Simulation summary

Crystal & Space group & System & Method & Remark & Result \\
\hline
MgCp2 adsorbed on bare Ir(111) & - & molecular adsorption, coverage 0.98 nm⁻² & rev-vdW-DF2 & the same calculation in r2SCAN+rVV10 missed its lab check; partly dissociated, with a bond stretched by over 18% & E$_{ads}$ (negative for stable adsorption) -1.83 eV \\
amorphous In-Zn mixed oxide with a molar In-to-Zn ratio of 1:1 & - & O atom (bonded to 1 In and 2 Zn; 2.82 Å from the defect) at an O vacancy holding one H (charge -1; as H on metal; the missing O was bonded to 2 In and 1 Zn; nearest metals In at 1.9 Å, Zn at 2.1 Å, In at 2.2 Å, In at 3.2 Å and Zn at 3.6 Å) & DFT-r2SCAN & such values missed their lab check; a learned potential made the glass; the structure isn't a minimum in HSE06; it may ionize in a larger cell; metals trap two of the electrons, and in HSE06 such forms are almost never as stable as charge +1 & ¹⁷O C_Q 4.22 MHz; quadrupolar asymmetry parameter η$_{Q}$ 0.20 \\
isolated Cd⁰–Sb⁰ atom pair & - & lowest electronic state found, unrestricted calculation & scalar-relativistic ωB97M-V & unlike r2SCAN's & difference between the numbers of majority- and minority-spin electrons at 0.35 Å 1 \\
diamond cubic Si & Fd$\bar{3}$m & (Zn$_{\mathrm{Si}}$–N$_{\mathrm{Si}}$) defect complex, charge 0, spin 1/2, about Cs symmetry, nucleus: N with 3 Si at 1.90 Å, part of the defect, 4.1 Å from the atom with the most spin & DFT-HSE06 & - & nitrogen-14 hyperfine interaction tensor eigenvalue closest to zero 0.15 MHz; ¹⁴N A-tensor eigenvalue of intermediate magnitude -0.96 MHz; A(¹⁴N) principal value (largest in magnitude) -1.15 MHz; core contribution to A$_{iso}$(¹⁴N) -0.23 MHz \\
amorphous InGaZnO4 of low density (5.24 g/cm³) & - & Ga atom (bonded to 4 O; 3.77 Å from the defect) at interstitial H (charge -1; as H on metal; nearest metals Ga at 1.6 Å, Ga at 2.5 Å, In at 2.7 Å, Ga at 3.2 Å and Ga at 3.8 Å) & DFT-r2SCAN & not checked against measurements; a learned potential made the glass; usually not the lowest form at this charge; without the cell's charged background, about 0.2 eV higher per unit of positive charge; with the core hole its sign may differ & Ga 1s XPS binding energy shift (initial-state approximation) referenced to the mean of all Ga sites in the defect-free film 0.41 eV; Ga 1s binding energy shift without final-state effects, relative to the same atom in the absence of the defect 0.06 eV \\
gas-phase dissociative electron attachment e⁻ + HfCl2(NMe2)2 → HfCl(NMe2)2 + Cl⁻ & - & - & r2SCAN-D4//ωB97X-D3(BJ) & not checked against measurements & E$_{th}$ (thermochemical, 0 K) 1.89 eV \\
W(NtBu)2(NMe2)2 adsorbed on chlorinated monoclinic HfO2(-111), with 2.3 terminal Cl and 6.9 bridging Cl per nm² & - & coverage 0.57 per nm², intact & r2SCAN+rVV10 & not checked against measurements & E$_{ads}$ (negative for stable adsorption) -0.83 eV \\
amorphous In-Zn mixed oxide with a molar In-to-Zn ratio of 1:3 & - & Zn atom (bonded to 4 O; 2.67 Å from the defect) at interstitial H (charge -1; as H on metal; nearest metals In at 2.0 Å, In at 2.1 Å, Zn at 2.4 Å, Zn at 2.6 Å and Zn at 2.7 Å) & DFT-r2SCAN & such values missed their lab check; a learned potential made the glass; usually not the lowest form at this charge & nuclear quadrupole coupling constant C_Q of ⁶⁷Zn 22.7 MHz; quadrupolar asymmetry parameter η$_{Q}$ 0.80 \\